First-principles data

the reaction Rh(CH2CHCHCH2)(Cp)* → Rh(Cp)* + CH2CHCHCH2* on Rh(111) precovered with 1.9 (Cp) per nm², 1.57 nm² cell by rev-vdW-DF2 (remark: this method missed its lab check on clean surfaces' barriers; the barrier may be too high, as the path starts above the reactants' lowest state; DFT didn't follow the whole path; the clean surface's value is doubtful; it binds differently on the clean surface) → E_TS(covered) − E_TS(clean), both relative to the gas phase 1.79 eV
reaction of adsorbed (CH₃)₂NNH₂ with adsorbed O to give adsorbed CH₃N(CH₂)NH₂ and adsorbed OH on Mo(110) pre-covered with 10.7 O atoms per nm², 1.12 nm² surface supercell by RPBE//rev-vdW-DF2 (remark: the layer has a lower arrangement that the search missed; the layer rearranges into a higher form than its reference, and a lower one may exist) → E_TS(covered) − E_TS(clean), both relative to the gas phase 1.55 eV
elementary step Ru(acac)3* → Ru(CH₃C(O)CHC(CH₂)O)(acac)2* + H* on Ru(101̄5) with 5.9 Si nm⁻² preadsorbed, 1.69 nm² cell, acac: acetylacetonate by r2SCAN+rVV10//rev-vdW-DF2 (remark: the same calculation in rev-vdW-DF2 missed its lab check on clean surfaces' barriers; it binds differently on the clean surface) → E_TS(covered) − E_TS(clean), both relative to the gas phase 4.03 eV